Crystal	System	Theory	Remark	Defect level (+1/0) above EV of a-SiO2 [eV]	Depth of the (+1/0) defect level below the conduction band edge of amorphous SiO2 [eV]
O vacancy near the interface of SiO2 with the polar basal-plane faces of 4H-SiC, model 3	C-face (000-1) 4H-SiC/a-SiO2 interface 2, site 4.4 Å into the SiO2, bonded to 2 Si	HSE06	one site in one model; one charge is only metastable; this method missed its lab check	1.04	6.43
O-vacancy defect near the interface between SiO2 and GaN(1-100)	5.4 Å from interface 1 in a-SiO2, coordinated by 2 Si	HSE06	one site in one model; a metastable level; this method missed its lab check	1.21	6.26